Calculated properties

amorphous form of InGaZnO₄, O atom (neighbours Ga at 1.86 Å (which has 4 O), Zn at 1.91 Å (4 O), Ga at 1.93 Å (5 O); 2.43 Å from the defect) at interstitial H (charge 0; as H on metal; nearest metals Zn at 1.8 Å, Zn at 2.4 Å, Ga at 2.4 Å, In at 2.5 Å and In at 2.9 Å); HSE06 on r2SCAN geometries (remark: a learned potential made the glass; this form is never the stable one in HSE06); s-like net spin within the atom's PAW radius: 0.004 electrons; p-projected spin density integrated over the atomic PAW sphere: 0.079 electrons